Computed values

crystal; system; method; remark; lg(k/s⁻¹), adsorbed state → TS, at 100 °C; lg(k/s⁻¹), adsorbed state → TS, at 200 °C; lg(k/s⁻¹), adsorbed state → TS, at 300 °C; lg(k/s⁻¹), adsorbed state → TS, at 400 °C
α-cristobalite SiO2(101) with 4.9 single silanols per nm²; "reaction O-Sb(OEt)2* + H2O + H2O → O-Sb(OH)(OEt)* + EtOH + H2O (co-reactant's ligand exchange; following O-H* + Sb(OEt)3 → O-Sb(OEt)2* + EtOH; the grafted Sb is bonded to one O of the surface), 1.63 nm² cell"; transition-state theory on ωB97M-V//r²SCAN+rVV10 with a CCSD(T) cluster correction; "r2SCAN+rVV10 missed its lab check on barriers; the products lie above the transition state"; 0.1; 2.6; 4.1; 5.3